Computed values

Compound; Space group; System; Method; Remark; Result
CH2CHO* + O* → CH2CO* + OH* on Mo(110); -; -; harmonic transition-state theory on r²SCAN+rVV10//rev-vdW-DF2; the same calculation in rev-vdW-DF2 missed its lab check on barriers; "log10 of the forward rate constant in s⁻¹ (200 °C, per site at unit coverages) -3.7; log10 of the forward rate constant in s⁻¹ (300 °C, per site at unit coverages) -0.8; log10 of the forward rate constant in s⁻¹ (400 °C, per site at unit coverages) 1.3; log10 of the backward rate constant in s⁻¹ (300 °C, per site at unit coverages) 6.4"
pristine Ru(0001); -; "bis(ethylcyclopentadienyl)ruthenium adsorbed on a full inhibitor layer of chlorotrimethylsilane (bound by SiMe3Cl → SiC3H8Cl* + ½ H2; 1.9 per nm²), less one molecule per cell,, surface cell area 1.57 nm²"; transition-state theory on rev-vdW-DF2//r²SCAN+rVV10; "not checked against measurements; the inhibitors move aside, over an unknown barrier; the reference layer relaxed to a lower form; with estimated vibrations"; "Arrhenius activation energy of molecular desorption (250 °C) 1.61 eV; log10 of the rate constant of molecular desorption in s⁻¹ (150 °C) -0.8; log10 of the rate constant of molecular desorption in s⁻¹ (250 °C) 3.0; log10 of the rate constant of molecular desorption in s⁻¹ (350 °C) 5.4"
amorphous In-Ga-Zn oxide (In:Ga:Zn = 5:1:3); -; "Ga atom (bonded to 4 O; 3.91 Å from the defect) at interstitial H (charge -1; as H on metal; nearest metals Zn at 1.7 Å, Zn at 1.8 Å, Zn at 1.9 Å, In at 3.3 Å and In at 3.3 Å)"; DFT-r2SCAN; "not checked against measurements; a learned potential made the glass; usually not the lowest form at this charge; without the cell's charged background, about 0.2 eV higher per unit of positive charge; with the core hole its sign may differ"; "initial-state Ga 1s binding-energy shift (relative to its element's mean in the defect-free film) -0.14 eV; initial-state Ga 1s binding-energy shift (relative to the same atom without the defect) -0.08 eV"
oxidation by CH3COOOH in aqueous solution of the Ge–Si bond in SiGe under native oxide (modeled as a Ge(OSiH3)2(SiH3)-SiH3 cluster); -; 1 M etchant, +3 explicit H2O, multi-step oxidation; ωB97M-V/SMD//B3LYP-D4; this method missed its lab check; "electronic energy of the reactant complex relative to the separated reactants -44.7 kJ/mol; electronic energy of the first transition state relative to the separated reactants (Ge-O forms and 3 H transfers) 6.1 kJ/mol; electronic energy of the first intermediate relative to the separated reactants (adduct) -8.6 kJ/mol; electronic energy of the second transition state relative to the separated reactants (Si-O forms and Ge-O breaks) 12.3 kJ/mol; electronic energy of the second intermediate relative to the separated reactants (with the bond whole) -0.4 kJ/mol; electronic energy of the third transition state relative to the separated reactants (Ge-O forms, Ge-Si breaks, O-O breaks and H transfer) 16.3 kJ/mol"
oxygen segregated at the Mo(110)∥N-terminated wz-AlN(000-1) coincidence interface; -; on the most strongly compressed Mo site, 0.84 nm²/solute, 6:5 matched surface cells, rotated 19.5°, AlN strained by 1.4%/-0.6%; DFT-r2SCAN; "not checked against measurements; an idealized interface, with no sites tried inside the AlN; a lower, rearranged form isn't counted; the solute relaxes over 1 Å off that site"; segregation energy from an interstitial site in bulk Mo (negative if bound) -1.91 eV
solution-phase reaction C4H6O6 + [SiO2(OH)2]²⁻ → H2O + [Si(C4H3O6)(OH)3]²⁻ (solvent: water); -; ligand, in any protonation state: L-tartrate; PBE0-D3(BJ)/SMD//B3LYP-D4 with 12 explicit outer waters; not checked against measurements, and ωB97M-V/SMD's mean absolute error on binding constants is 1.8 log units; log10 of the equilibrium constant at 25 °C 15.6
amorphous phase of In-Ga-Zn-O with 1:1:4 cation stoichiometry; -; "Ga atom (neighbours O at 1.83, 1.86, 1.87 and 1.90 Å; nearest metal In at 3.08 Å; 2.41 Å from the defect) at interstitial H (charge +1; as a hydroxyl; nearest metals Ga at 2.4 Å, Zn at 2.6 Å, In at 2.6 Å, Ga at 3.1 Å and Ga at 3.5 Å)"; DFT-r2SCAN; "not checked against measurements; a learned potential made the glass; without the cell's charged background, about 0.2 eV higher per unit of positive charge; with the core hole its sign may differ"; "initial-state Ga 1s binding-energy shift (relative to its element's mean in the defect-free film) 0.56 eV; initial-state Ga 1s binding-energy shift (relative to the same atom without the defect) 0.47 eV"
tungsten silicide; I4/mmm; free-standing [001] nanowire (d = 1.03 nm), 48-atom W16Si32 repeat unit, axial transport at 300 K; DFT-r2SCAN; not checked against measurements; "ballistic conductance 6.44 G₀; ballistic conductance per cross-sectional area 0.604 ×10¹⁵ S/m²; ratio to the bulk's ballistic conductance per area 4.48; ratio to the bulk's conductivity (at the same constant relaxation time) 2.51"
amorphous Si44O66 cell representing SiOₓ at x = 1.5; -; reaction Si-O + HF → Si-F + H-O of one molecule with one Si-O bond, at a typical Si–O–Si linkage of 124°, breaking bond 1.64 Å, target Si bonded to 4 O, leaving O to 2 Si; r²SCAN+rVV10; "the glass is a bond-switching model; the highest of 2 saddles"; calculated gap of the cell at Γ (at the transition state) 3.39 eV
the aqueous cleavage of the Si-O bond of Si(CH3)(OH)2-OSiH3 (a cluster model of a low-k organosilicate) by water; -; 3 further explicit waters, in pure water, associative path; PBE0-D3(BJ)/SMD//B3LYP-D4; "this method missed its lab check; the change with temperature is unreliable"; "log10 of the Eyring rate per bond in s⁻¹ (80 °C, in pure water) -3.9; log10 of the Eyring rate per bond in s⁻¹ (160 °C, in pure water) -2.6"
amorphous HfO2 with 6.7 OH/nm²; -; reaction O-H* + Hf(MeCp)2Me2 → O-Hf(MeCp)2Me* + CH4 (Hf(MeCp)2Me2 = dimethylbis(methylcyclopentadienyl)hafnium), A = 1.19 nm², P = 10 Pa; transition-state theory on HSE06-D3(BJ)//r²SCAN+rVV10; "r2SCAN+rVV10 missed its lab check on sticking probabilities; a higher saddle may lie on the way; an approximate top, which may be no true saddle; crowded by its periodic images; one patch of a glass that a learned potential made"; "log10 of the net rate per site in s⁻¹, ignoring competing reactions (150 °C) -1.1; log10 of the net rate per site in s⁻¹, ignoring competing reactions (250 °C) 1.2; log10 of the net rate per site in s⁻¹, ignoring competing reactions (350 °C) 1.6; log10 of the net rate per site in s⁻¹, ignoring competing reactions (450 °C) 1.0"
amorphous InGaZnO4 (a-InGaZnO4); -; "Zn atom (bonded to 4 O; to 5 O without the defect; 2.50 Å from the defect) at an O vacancy (charge 0; the missing O was bonded to 1 In, 1 Ga and 2 Zn; nearest metals Ga at 1.8 Å, In at 2.3 Å, Zn at 2.5 Å, Zn at 2.5 Å and Zn at 3.2 Å)"; LAK on r²SCAN geometries; "such values missed their lab check; a learned potential made the glass"; quadrupole coupling C_Q of ⁶⁷Zn 26.9 MHz
a-In-Ga-O (cation ratio In:Ga = 1:1); -; O atom (bonded to 2 In and 1 Ga at 1.91 to 2.04 Å), non-defective cell, melt-quench realization 3; r²SCAN with semicore states; "such values missed their lab check; a learned potential made the glass"; quadrupole coupling C_Q of ¹⁷O 3.93 MHz
amorphous Al2O3 with 7.2 OH/nm²; -; "band of the O-H stretch of OH bonded to two Al (the 3rd highest in wavenumber of 3 such; one mode per cell), 1.1 nm² surface cell"; r²SCAN+rVV10; "such values missed their lab check in r2SCAN+rVV10; one small patch, and a learned potential made the glass"; "harmonic wavenumber 3562 cm-1; anharmonic wavenumber (Morse estimate) 3360 cm-1; harmonic wavenumber with D in place of H 2592 cm-1"
W(110) surface covered by half a monolayer of oxygen on triply coordinated sites in a (2×1) pattern; -; reaction HfCp(NMe2)3 → Hf(C5H5)(NMe2)2* + NMe2* (HfCp(NMe2)3 = (cyclopentadienyl)tris(dimethylamido)hafnium), A = 1.13 nm², P = 10 Pa; transition-state theory on rev-vdW-DF2//r²SCAN+rVV10; "this method missed its lab check on sticking probabilities; crowded by its periodic images; no saddle was found"; log10 of the forward rate per site in s⁻¹, ignoring the reverse reaction (250 °C) 4.1
polar orthorhombic (Pca21) ZrO2 with N on 1.56% of the anion sites and F on 1.56% of the anion sites; -; stress-free, Zr32O62NF cell, single domain, axis 1 the long one and 3 along the polarization as counted from fluorite; DFT-r2SCAN; not checked against measurements; "piezoelectric constant d33 -1.5 pm/V; piezoelectric constant d31 -3.7 pm/V; piezoelectric constant d32 -2.9 pm/V; piezoelectric constant d15 -3.7 pm/V; piezoelectric constant d24 8.3 pm/V; piezoelectric constant d33,f of a clamped film (along c) -3.46 pm/V"
NH2/NH-terminated amorphous Si3N4 (4.3 NH2/nm², 4.3 NH/nm²); -; "reaction N-H* + Hf(MeCp)2Me2 → N-Hf(MeCp)2Me* + CH4 (Hf(MeCp)2Me2 = dimethylbis(methylcyclopentadienyl)hafnium) at a full inhibitor layer of acetylacetone (enol) (bound by Hacac + NH2* → C5H7O2* + NH3; 3.4 per nm²), A = 1.16 nm², P = 10 Pa"; transition-state theory on rev-vdW-DF2//r²SCAN+rVV10; "not checked against measurements; from a constrained structure, not a true saddle; its edge-sharing tetrahedra may be unusually reactive; one patch of a glass that a learned potential made; the final products' energy is unknown; the slab has a lower form; with estimated vibrations"; "log10 of the net rate per site in s⁻¹, ignoring competing reactions (150 °C) -97.4; log10 of the net rate per site in s⁻¹, ignoring competing reactions (250 °C) -79.4; log10 of the net rate per site in s⁻¹, ignoring competing reactions (350 °C) -67.2"
ZrO2; Pca21; interstitial N, with the pure elements as reservoirs; rev-vdW-DF2 with HSE06 band edges; "a lower state may be missing; not checked against measurements"; "formation energy with Fermi level in mid gap 4.05 eV; most stable charge with Fermi level in mid gap -1 e"
As + I system (two neutral atoms in free space); -; lowest electronic state obtained, classical binary collision, repulsive part of the potential only, energy in the centre-of-mass frame; scalar-relativistic PBE0; not checked against measurements; "momentum-transfer cross section (at 100 eV) 5.04 Å²; momentum-transfer cross section (at 300 eV) 3.12 Å²; momentum-transfer cross section (at 1000 eV) 1.73 Å²; momentum-transfer cross section (at 3000 eV) 0.903 Å²"
Sn-doped 3C-SiC (F-43m, 4.5×10²⁰ cm⁻³, 0.926% of C sites substituted); -; neutral dopants in a periodic supercell, undoped r2SCAN lattice parameters, without SOC; TASK on r²SCAN geometries; not checked against measurements; "shift on doping of the lowest level into which the conduction band edge splits -0.114 eV; spectral weight of the lowest level into which the conduction band edge splits 32 %; shift on doping of the second-lowest level into which the conduction band edge splits 0.034 eV; spectral weight of the second-lowest level into which the conduction band edge splits 66 %"
unimolecular gas-phase decomposition of (CF3)2CHOH to CF3CHOH + CF3; -; parent molecule: hexafluoroisopropanol; CCSD(T)//ωB97X-D3(BJ); not checked against measurements; bond dissociation energy at 0 K 3.88 eV
amorphous Ga2O3 (a-Ga2O3); -; "O atom (bonded to 4 Ga; 2.34 Å from the defect) at an O vacancy (charge 0; the missing O was bonded to 3 Ga; nearest metals Ga at 1.3 Å, Ga at 1.7 Å, Ga at 2.4 Å, Ga at 3.3 Å and Ga at 3.7 Å)"; HSE06 on r²SCAN geometries; "such values missed their lab check; a learned potential made the glass"; quadrupole coupling C_Q of ¹⁷O -2.08 MHz
ZnEt2 adsorbed on hydroxylated anatase TiO2(001), with 4.7 terminal OH per nm²; -; coverage 0.78 per nm², intact; ωB97M-V//r²SCAN+rVV10; "not checked against measurements; the real surface's reconstruction is left out"; adsorption energy (negative if bound) -0.69 eV
bare Cu2O(111); -; reaction Cu* + WF6(g) → [1 W in Cu's place, with 5 F adsorbed]* + CuF(g) at a top Cu atom (originally bonded to 1 O), 1.24 nm² cell; HSE06-D3(BJ)//r²SCAN+rVV10; "not checked against measurements; another spin state is close in energy; its electronic state is in doubt; the new atom lies far from the old one's site"; reaction energy of the conversion 1.99 eV
amorphous SiO2 with 4.1 OH/nm²; -; "reaction O-H* + HfCp2Me2 → O-Hf(C5H5)2Me* + CH4 (HfCp2Me2 = bis(cyclopentadienyl)dimethylhafnium) at a full inhibitor layer of bis(dimethylamino)dimethylsilane (bound by SiMe2(NMe2)2 + H* → SiC4H12N* + C2H7N; 2.1 per nm²), surface cell area 1.45 nm²"; HSE06-D3(BJ)//r²SCAN+rVV10; "not checked against measurements; one patch of a glass that a learned potential made; the slab has a lower form"; "transition-state energy (relative to the separated reactants) 0.75 eV; activation barrier (from the adsorbed state) 1.67 eV; shift of the transition-state energy by the inhibitor (inhibited less uninhibited surface, each at its best site) 1.59 eV; reaction energy (from the separated reactants to the adsorbed products) -0.92 eV; reaction energy (from the separated reactants to the separated products) -1.57 eV"
gas-phase dissociative ionization e⁻ + HNsBu2 → CH3CHNHCH(CH3)CH2CH3 + C2H5⁺ + 2 e⁻; -; parent molecule: di-sec-butylamine; PBE0-D3(BJ)//ωB97X-D3(BJ); -; thermochemical threshold energy at 0 K 11.31 eV
an isolated pair of neutral Sn and Ba atoms; -; lowest electronic state found, relative to the separate atoms; scalar-relativistic PBE0; not checked against measurements; "interaction energy (0.8 Å apart) 770.4 eV; interaction energy (0.9 Å apart) 490.2 eV; interaction energy (1 Å apart) 314.5 eV; interaction energy (1.1 Å apart) 207.1 eV; interaction energy (1.2 Å apart) 140.4 eV; interaction energy (1.3 Å apart) 97.21 eV"
*SiH2Br → *SiHBr + *H on Mo3Si(110) (Si-terminated); -; -; optB88-vdW//rev-vdW-DF2; the same calculation in rev-vdW-DF2 missed its lab check; activation barrier from the adsorbed reactant 0.41 eV
amorphous Ga-Zn oxide (Ga:Zn = 1:5); -; "H atom (of a hydroxyl; nearest O at 0.968 and 2.34 Å; its O has Zn at 1.98 Å (which has 4 O), Zn at 2.04 Å (4 O); H at 1.86 Å) at an O vacancy holding two H (charge +2; as one H on metal and a hydroxyl; the missing O was bonded to 2 Ga and 1 Zn; nearest metals Ga at 1.4 Å, Zn at 1.9 Å, Ga at 2.3 Å, Zn at 3.6 Å and Zn at 3.6 Å)"; HSE06 on r²SCAN geometries; "such values missed their lab check, which had only other elements; a learned potential made the glass; includes a lasting rearrangement of the glass"; "quadrupole coupling C_Q of ²H 0.294 MHz; field-gradient asymmetry η 0.03"
reaction MoCl4(g) + 4 SiH4(g) → MoSi2(s) + 2 SiCl2(g) + 8 H2(g), per MoCl4 consumed; -; -; RPBE//rev-vdW-DF2; this method missed its lab check, putting depositions too far uphill; "electronic reaction energy -0.87 eV; reaction free energy with each gas at 1 bar (200 °C) -3.79 eV; reaction free energy with each gas at 1 bar (300 °C) -4.33 eV; reaction free energy with each gas at 1 bar (400 °C) -4.89 eV"
reaction Ta(Cp)* → Ta* + (Cp)* on N-terminated ε-TaN(10-11); -; -; harmonic transition-state theory on RPBE//rev-vdW-DF2; the saddle has no imaginary mode on a rigid slab; "log10 of the forward rate constant in s⁻¹ (200 °C) -26.4; log10 of the forward rate constant in s⁻¹ (300 °C) -19.7; log10 of the forward rate constant in s⁻¹ (400 °C) -15.0; log10 of the backward rate constant in s⁻¹ (300 °C, per site at unit coverages) -2.3"
*CH3C(CH3)OH → *CH3C(CH2)OH + *H over Cu(111); -; -; rev-vdW-DF2; this method missed its lab check; activation barrier from the adsorbed reactant 0.47 eV